{"formula": "Al1 B1 N1 P1", "sg": "P3m1", "case": "(11-20) surface plane, t_film = 6.3 Å", "xc": "WC", "ionization energy [eV]": 5.3}
{"formula": "VS2N3Cl2", "sg": "P-1", "case": "neutral N vacancy (next to 2 S), 32-atom cell", "xc": "PBEsol+DMFT", "largest long-lived d-shell local moment in the paramagnetic state [Bohr magnetons]": 0.789, "maximum equal-time d-shell moment [Bohr magnetons]": 1.724}
{"formula": "Al1 Ir4 La2 Sn3", "sg": "P-4m2", "case": "Ge_Al, 1 of 4 replaced", "xc": "PET-OMAD-S (machine-learned potential)", "energy of substitution [eV]": 0.3}
{"formula": "YPd5Ga", "sg": "P4/mmm", "case": "Sn substituting for Ga, 1 in 4", "xc": "r2SCAN+SOC", "DOS within ~0.4 eV of EF [states/eV per atom]": 0.313}
{"formula": "Sr2InNbO6", "sg": "P21/c", "case": "(010) surface, 11.5 Å film", "xc": "HSE06", "calculated min. direct gap [eV]": 4.217}
{"formula": "MgPt5Ag2", "sg": "C2/m", "case": "neutral B interstitial, 32-atom cell, from the pure elements", "xc": "SevenNet-0 (machine-learned potential)", "formation enthalpy [eV]": -0.9}
{"formula": "ordered Nb3Se0.75S0.25", "sg": "Fm-3", "xc": "MS-PBEl", "DOS within ~0.4 eV of EF [states/eV per atom]": 0.545}
{"formula": "Cr2 W1", "sg": "I4/mmm", "case": "(001) surface plane, t_film = 17.6 Å", "xc": "PBEsol", "mean NN distance [Å]": 2.517, "slab thickness between the outermost nuclei [Å]": 16.09, "shortest interatomic distance [Å]": 2.495}
{"formula": "paraelectric antimony sulfide iodide", "sg": "Pnma", "case": "P_Sb, 1 of 8 replaced", "xc": "MACE-MPA-0 (machine-learned potential)", "remark": "doubtful: it includes the strain energy of another functional's geometry", "energy of substitution [eV]": 0.6}
{"formula": "La1 Pd1 Si1", "sg": "Fdd2", "xc": "BEEF-vdW", "calculated E_gap [eV]": 0.0}
{"formula": "Ag3 F7 Fe1", "sg": "Cmmm", "case": "Br_F (2-fold site), doped with 3.57% bromine", "xc": "PBEsol", "remark": "not the ground state", "DOS within ~0.4 eV of EF [states/eV per atom]": 0.561, "spin polarisation of the electronic states near the Fermi level [%]": 16.25, "total magnetic moment per cell [Bohr magnetons]": 16.08, "highest spin magnetic moment among all atomic sites [Bohr magnetons]": 3.914}
{"formula": "O8 Pd2 Pt1 Zn2", "sg": "C2/m", "xc": "MACE-MPA-0 (machine-learned potential)", "Voigt–Reuss–Hill shear modulus [GPa]": 28.10, "E_Hill [GPa]": 78.16, "highest Gamma-point phonon wavenumber of the calculated cell [1/cm]": 596.5, "alloy formation enthalpy from the C2/m parent compounds Pd3Zn2O8 and Pt3Zn2O8 [meV per atom]": -0.023, "νH": 0.391, "longitudinal wave velocity of the polycrystalline aggregate [km s⁻¹]": 4.681}